Computed values

Ca3Ni2Cu2Sb4 in P-3m1; DFT-r2SCAN; minimum Ni–Sb interatomic distance: 2.47 Å; minimum Cu–Sb interatomic distance: 2.50 Å; minimum Ca–Sb interatomic distance: 3.21 Å
barium tellurite in P21; DFT-r2SCAN; minimum Te–O interatomic distance: 1.86 Å; minimum Ba–O interatomic distance: 2.57 Å
NiPS4 in C2/m; r2SCAN+rVV10; minimum P–S interatomic distance: 2.19 Å; minimum Ni–S interatomic distance: 2.29 Å
Eu6OsO12 in R-3; DFT-r2SCAN; minimum Os–O interatomic distance: 1.93 Å; minimum Eu–O interatomic distance: 2.22 Å
rubidium sulfide in Pnma; r2SCAN+rVV10; minimum Rb–S interatomic distance: 3.22 Å
Zr2TiS6 in C2/m; r2SCAN+rVV10; minimum Ti–S interatomic distance: 2.43 Å; minimum Zr–S interatomic distance: 2.54 Å
CsTbZnS3 in Cmcm; r2SCAN+rVV10; minimum Zn–S interatomic distance: 2.30 Å; minimum Tb–S interatomic distance: 2.75 Å; minimum Cs–S interatomic distance: 3.50 Å
WRu5Ga4 in P4/mmm; DFT-r2SCAN; minimum Ru–Ga interatomic distance: 2.55 Å; minimum W–Ru interatomic distance: 2.65 Å